First-principles data

At the r2SCAN meta-GGA level, B on Si's site with added H near the interface of nitrided SiO2 on the polar faces of 4H-SiC (3.7 Å into the 4H-SiC from interface 1, the Si face, (0001), of 4H-SiC against nitrided SiO2) (remark: one site in one model; one charge is only metastable; the same calculation in HSE06 missed its lab check) shows a transition level above valence band of 4H-SiC (0/-1) of 2.97 eV.

At the TASK level, an interstitial C atom close to the interface between Al2O3 and 4H-SiC(0001) (1.0 Å into the amorphous Al2O3 from interface 1, the Si face, (0001), of 4H-SiC against Al2O3, bonded to 1 O + 1 Si at charge +2, bonded to 1 Al + 1 H + 1 O + 1 Si at charge -2) (remark: one site in one model; includes a wider rearrangement of the stack; the same calculation in HSE06 missed its lab check) shows a transition level above valence band of 4H-SiC (+2/+1) of 0.73 eV and a transition level above valence band of 4H-SiC (+1/0) of 1.74 eV.